First-principles data

DFT (PBEsol) predicts that Cu_6 on Cl-terminated Si(100)-(2×1), one Cl per dimer atom (putative global minimum, unreacted with the surface) (remark: the same calculation in r2SCAN+rVV10 missed its lab check; an atom lies within the surface; a larger cell may hold a lower, longer shape; rests on an intact structure that is metastable against reacting with the surface) has an energy to split into adsorbed clusters of 3 and 3 atoms of 0.53 eV.